* dimerized Si0.5Ge0.5(100)-(2×1) with all dimer atoms singly capped by hydrogen, etch step (*Ge)2(*SiH)Ge• + Br2(g) → (*Ge)2(*SiH)GeBr + Br(g) (the dangling bond taking Br from Br2), 1.22 nm² cell: HSE06-D3(BJ)//r2SCAN+rVV10 (remark: not checked against measurements; its electronic state is in doubt; one random arrangement of the alloy; other bonds change too; the by-product is still bonded; without the halogen atom's spin-orbit coupling) energy of the adsorbed products relative to the separated reactants -2.08 eV
* β-gallium oxide (C2/m), Cl_O-Zn_Ga associate, in its lowest form at each charge: HSEsol (remark: not checked against measurements) relaxation volume in charge state +1 with the Fermi level at the valence band maximum 12.7 Å^3, ΔV_rel (q = +1, E_F = E_C) 19.8 Å^3
* NiSi2 (nickel disilicide) (Fm-3m), point defect Co_Ni, rich limits set by the pure elements or spontaneous vacancies, ignoring other compounds: RPBE on r2SCAN geometries (remark: not checked against measurements) Co impurity formation energy in the Ni-rich limit, referenced to bulk Co -0.57 eV, Co impurity formation energy in the Si-rich limit, referenced to bulk Co -1.51 eV
* zinc-blende CdTe (F-43m), W on Cd's site: HSE06 free-to-bound emission linewidth at 300 K (electron capture in charge state +2) 0.29 eV
* hydroxylated α-cristobalite SiO2(101) (single silanols, 4.9 OH/nm²), band of the bend of CH bonded to two C and Ir (mixed with the twist of CH2 bonded to two C; the 3rd highest in wavenumber of 8 such; one mode per cell) at the reacting site after the step O-H* + Ir(EtCp)(cod) → O-Ir(cod)* + EtCpH (cod = 1,5-cyclooctadiene), 1.6 nm² cell: r2SCAN+rVV10 (remark: the product may have lower forms) portion of the band attributable to the stated motion 41 %
* wurtzite GaN co-doped with Ca (4.17% of cation sites) and Sn (4.17% of cation sites), stress-free, one quasi-random Ga44Ca2Sn2N48 cell, single domain: r2SCAN+rVV10 (remark: this method missed its lab check) piezoelectric strain constant d33 3.4 pm/V, piezoelectric strain constant d31 -1.7 pm/V, piezoelectric strain constant d15 -3.8 pm/V, thin-film piezoelectric coefficient d33,f along c, substrate-clamped 2.45 pm/V
* adsorbate-free GaN(10-10), reaction H2 → H* + H* (dissociative adsorption), 0.99 nm² cell: transition-state theory on rev-vdW-DF2//r2SCAN+rVV10 (remark: r2SCAN+rVV10 missed its lab check on barriers) log10 of the number of barrier crossings per second per free site from the gas at 1 Torr, 100 °C 3.2, log10 of the number of barrier crossings per second per free site from the gas at 1 Torr, 200 °C 3.2, log10 of the number of barrier crossings per second per free site from the gas at 1 Torr, 300 °C 3.2, log10 of the number of barrier crossings per second per free site from the gas at 1 Torr, 400 °C 3.3
* the reaction (CH3)2NNH2* → CH3N(CH2)NH2* + H* on Ru(0001) precovered with 1.9 (MeCp) per nm², 1.59 nm² cell: harmonic transition-state theory on RPBE//rev-vdW-DF2 (remark: any barrier to entering the layer is left out; may be too fast, as any rise to the separated fragments isn't counted) log10 of the reactive uptake coefficient at 300 °C, excluding site blocking by the layer -13.4
* first transition state in the aqueous cleavage of the Si-N bond of Si(OSi(OH)3)(OH)2-NHSiH3 (a cluster model of nitride with silica on it) by two HF, 3 further explicit waters, etchant at 1 mol/L, its parts already together, associative path; at this point: Si-F forms and H transfer: ωB97M-V/SMD//B3LYP-D4 Wiberg bond index of the Si–N bond to the leaving group 0.55, IAO partial charge of the central Si 1.90 e, IAO charge q(N) of the leaving atom -0.97 e, Si-F WBO (bond being formed) 0.16
* post-reactive complex in the gas-phase reaction of PtF6 with CH3OH to give Pt(CH3O)F5 and HF, triplet: ωB97X-D3(BJ) S_rel (298 K, 1 bar, separated reactants as zero) -115.3 J/(mol K), Hirshfeld charge of the first reactant fragment -0.43 e, sum of atomic spin populations over the first reactant 1.07
* interstitial hydrogen in amorphous indium niobium oxide (In:Nb = 5:1), charge +1, as a hydroxyl whose O is bonded to In at 2.16 Å, In at 2.25 Å, In at 2.30 Å, with the next O 1.77 Å from H: r2SCAN (remark: a learned potential made the glass; this method's wavenumbers just missed their lab check) harmonic ν(O-H) 3276 cm^-1, oxygen–hydrogen bond length 0.989 Å, Bader charge of H 0.62 e
* gaseous IrO2H2, name: dihydridodioxoiridium: G0W0@ωB97X-D3(BJ)//ωB97X-D3(BJ) (remark: not checked against measurements) electron binding energy of occupied level 7, numbered downward from the highest with degenerate levels taken together 13.2 eV, electron binding energy of occupied level 8, numbered downward from the highest with degenerate levels taken together 13.8 eV, electron binding energy of occupied level 9, numbered downward from the highest with degenerate levels taken together 14.5 eV, electron binding energy of occupied level 10, numbered downward from the highest with degenerate levels taken together 15.0 eV, electron binding energy of occupied level 11, numbered downward from the highest with degenerate levels taken together 15.5 eV, electron binding energy of occupied level 12, numbered downward from the highest with degenerate levels taken together 15.7 eV
* gas-phase reaction InCl2(Me-amd) → InCl2 + Me-amd, Me-amd: N,N'-dimethylacetamidinato: a collision-limit estimate on CCSD(T)//PBE0-D3(BJ) (remark: not checked against measurements; the program warned about an electronic state) log10(k∞,max/s⁻¹) at 200 °C -18.4, log10(k∞,max/s⁻¹) at 300 °C -11.6, log10(k∞,max/s⁻¹) at 400 °C -6.9
* wurtzite Al0.67Sc0.33N(0001) thin-film capacitor with its top and bottom Pt(111) electrodes shorted together, 8 cation planes thick, ordered alloy with zigzag chains of the rarer cation, fcc Pt strained to fit the film, single domain, with 1/3 O added for each outermost cation at its top interface, polarized toward the top interface: PBEsol on r2SCAN+rVV10 geometries (remark: the same calculation in HSE06 missed its lab check; an interface reacted) n-type SBH (polarization away from the interface) 1.35 eV, φ_Bn at the interface where P points from the film into the electrode 0.72 eV, Φ_p (P pointing away from the interface) 1.21 eV, depth of the valence-band maximum below the electrode Fermi level (P toward the interface) 1.85 eV
* an In dangling bond (backed by two As and one O) with added F near the interface of Al2O3 on In-terminated InAs(001), 0.5 Å into the InAs from interface 2, the lower cation-terminated (001) face of InAs against Al2O3: HSE06 (remark: one site in one model; the site was built around H, so may be tight; a lower structure may be missing; the passivant also bonds to other atoms; includes a wider rearrangement of the stack; not checked against measurements) binding energy E_b referenced to an isolated F atom, positive for a bound state, with the defect charge unchanged at 0 4.85 eV
* bare (10-10) surface of AlN, ordered monolayer of the alcohol C12H26O (R-OH → RO* + H*, R = dodecyl, H* on a surface anion), 3.24 molecules per nm², 1 per cell: r2SCAN+rVV10 on rev-vdW-DF2 geometries (remark: not checked against measurements) reaction energy per molecule relative to the uncoated surface and gas-phase molecules (negative = favorable) -4.24 eV
* thermal ALD cycle WBr5 / purge / Si2H6 / purge for W on W(110), doses: 10 Pa for 2 s then 100 Pa for 10 s, with 5 s purges: a mean-field microkinetic model on rev-vdW-DF2 (worse than guessing on published processes) (remark: this model missed its lab check; by-products leave only because the model's crowding weakens their binding; self-limited growth) net W loading per cycle at T = 200 °C 7.0 atoms/nm², net W loading per cycle at T = 300 °C 9.2 atoms/nm², net W loading per cycle at T = 400 °C 10 atoms/nm²
* cyclo[C(CCH)CCHCHCH] adsorbed on Rh(211) precovered with 15.0 O per nm², 1.07 nm² cell: rev-vdW-DF2 (remark: this method missed its lab check on clean surfaces; the surface itself rearranges; the search may have missed a lower arrangement of the layer) ΔE_form (ref. CH4(g) and H2(g)) 11.01 eV, ΔE_ads relative to the clean surface (positive = weaker adsorption) 4.58 eV
* diamond cubic silicon (Fd-3m), Bi_Si-N_i associate, in its lowest form at each charge: DD-r2SCAN lowest principal value of the elastic dipole tensor for q = +2, E_F = E_VBM (positive = expansive) 2.1 eV, second-largest principal value of the elastic dipole tensor P_ij at q = +2 with the Fermi level at the valence band edge (positive sign for expansion) 15.8 eV, elastic dipole tensor, max. principal value (q = +2, E_F at VBM, > 0 for expansion) 23.9 eV
* F diffusion along the coincidence interface of Rh(111) with N-terminated WC-type TaN(0001), matched at 16:13 surface cells, rotated by 13.9°, TaN strained by 1.5% and 1.5%: RPBE (remark: the same calculation in r2SCAN missed its lab check; an idealized interface) migration energy of the F–vacancy pair on Rh sites along [-101] 1.70 eV, migration energy of the F–vacancy pair on Rh sites along [1-21] 1.70 eV
* alpha-Al2O3 (R-3c), Ga on Al's site next to La on Al's site, in its lowest form at each charge: r2SCAN (remark: not checked against measurements) relaxation volume in charge state -2 with the Fermi level at the valence band maximum 32.3 Å^3, ΔV_rel (q = -2, E_F = E_C) 16.4 Å^3, strain derivative of the defect formation energy, dE_f/dε, for biaxial tension in the (001) plane, q = -2, E_F at the VBM -1251 meV/%, lowest slope of formation energy vs. tensile strain among defect orientations, uniaxial stress along [100], charge -2, Fermi level at the valence band maximum -503 meV/%, maximum strain derivative of the defect formation energy over orientations, uniaxial tension along [100], charge state -2, Fermi level at the VBM -373 meV/%
* rearranged form of amorphous Si3N4 with NH2 and NH, one impact of a neutral 25 eV Ne atom, incident along the normal, on a line that passes 1.12 Å from N 4.2 Å below the top and 0.41 Å from Si 5.2 Å below the top, slab at 0 K: r2SCAN molecular dynamics (remark: one trajectory, not a mean; a learned potential made the glass) final KE of the retained atoms (t = 257 fs) 5.46 eV, potential energy change at the end of the simulation (257 fs) 4.55 eV, total energy absorbed by the damping that represents the bulk at the final time of 257 fs 11.18 eV
* reaction HfH(cyclo[CCHCHCHCH])Cl* → Hf(cyclo[CCHCHCHCH])Cl* + H* on Hf/N-terminated HfN(100): rev-vdW-DF2 (remark: this method puts whole depositions too far uphill) reaction energy for separately adsorbed reactants and products 0.74 eV
* rutile tin dioxide (P4_2/mnm), point defect Ca_Sn, charge -1, spin 1/2, about Cs symmetry, nucleus: Sn with 6 O at 1.96 to 2.14 Å, 2.14 Å from the atom with the most spin: HSE06 (remark: the isotropic part lacks core polarization) ¹¹⁹Sn isotropic hyperfine parameter 111 MHz, ¹¹⁹Sn dipolar hyperfine coupling T (A∥ = a_iso + 2T) 5.63 MHz
* amorphous InGaZnO4, O atom (of a hydroxyl; neighbours In at 2.05 Å (which has 6 O), In at 2.12 Å (6 O); H at 0.978 Å; 0.98 Å from the defect) at interstitial H (charge +1; as a hydroxyl; nearest metals Ga at 2.3 Å, In at 2.5 Å, Zn at 2.5 Å, In at 2.8 Å and In at 3.4 Å), 1 eV broadening, energy scale calibrated to ZnO's measured peak: LAK with a full core hole on r2SCAN geometries (remark: such values missed their lab check; a learned potential made the glass; includes a lasting rearrangement of the glass) photon energy at which the O K-edge absorption cross section first reaches 0.25 Mb 533.46 eV, E_centroid (O K-edge XAS, 528–548 eV) 539.51 eV, O K-edge XANES peak energy (peak 1 of 2) 535.8 eV, O K-edge absorption peak energy (2nd of 2 peaks) 539.9 eV
* c-boron nitride, point defect Co_B, net spin 2 μB at charge 0 and 3 μB at charge -1: HSE06 (remark: from an extrapolated curve; such barriers missed their lab check, and real ones can be far lower) classical activation energy for hole capture at charge -1, from the CC diagram 1.43 eV
* amorphous In-Ga-O with In:Ga = 1:1, Ga atom (bonded to 5 O; to 4 O without the defect; 3.68 Å from the defect) at an O vacancy holding one H (charge -1; as H on metal; the missing O was bonded to 3 In and 1 Ga; nearest metals Ga at 1.9 Å, In at 2.4 Å, In at 2.6 Å, In at 2.7 Å and In at 3.1 Å): LAK on r2SCAN geometries (remark: such values missed their lab check; a learned potential made the glass; it may ionize in a larger cell; metals trap two of the electrons, and in HSE06 such forms are almost never as stable as charge +1; includes a lasting rearrangement of the glass; the sign means little, as η is near 1) ⁷¹Ga quadrupole coupling constant (C_Q) 18.2 MHz
* Gd-substituted polar orthorhombic Hf0.25Zr0.75O2 with Gd on 6.25% of cation sites and 1.56% of the O sites vacant to compensate it, stress-free, one quasi-random Zr23Hf7Gd2O63 cell, uniform polarization reversal through the tetragonal structure: r2SCAN (remark: not checked against measurements) energy barrier for polarization reversal 39.4 meV per formula unit, energy offset of the reversed-polarization state from the starting state, without dopant migration 19.6 meV per formula unit, half the switched polarization along c 46.5 μC/cm²
* MeOH adsorbed on GaAs(110), with one OH on each top Ga and one H on each top As, coverage 0.74 per nm², intact: r2SCAN+rVV10 (remark: not checked against measurements; the surface is metastable, as it has a lower form) E_slab+ads − E_slab − E_ads,free -0.77 eV
* amorphous Ga-Zn oxide (Ga:Zn = 1:1), Ga atom (with a share of the trapped electrons; neighbours O at 1.86 and 1.94 Å; H at 1.59 Å; nearest metal Zn at 2.39 Å; 1.39 Å from the defect) at an O vacancy with one H 2.4 Å away (charge -1; as H on metal; the missing O was bonded to 1 Ga and 2 Zn; the metals nearest to the vacant site are Ga at 1.4 Å, Zn at 1.6 Å, Zn at 1.7 Å, Ga at 3.3 Å and Ga at 3.4 Å): r2SCAN (remark: not checked against measurements; a learned potential made the glass; metals trap two of the electrons; without the cell's charged background, about 0.2 eV higher per unit of positive charge; with the core hole its sign may differ) Ga 1s binding energy shift without final-state effects, relative to the Ga average in the defect-free film 0.38 eV, initial-state contribution to the Ga 1s binding energy shift, referenced to the same atom with no defect present 0.20 eV
* HfZrO4 (Pc), Ta on Hf's site, net spin 0 μB at charge -3 and 1 μB at charge -4: r2SCAN (remark: one charge would lose its carrier to a band; the host also self-traps holes; such values missed their lab check) free-to-bound emission linewidth at 0 K (hole capture in charge state -4) 0.40 eV
* V_Si near the Si3N4/Si(001) interface, 1.2 Å into the Si from interface 1, at a site bonded to 2 N + 2 Si: HISS (remark: one site in one model; the defect moves or rebonds away from this site; includes a wider rearrangement of the stack; its rebonding leaves an atom further out short of a bond; the same calculation in HSE06 missed its lab check) energy of the 0/-1 charge transition level above the valence-band maximum of silicon 1.20 eV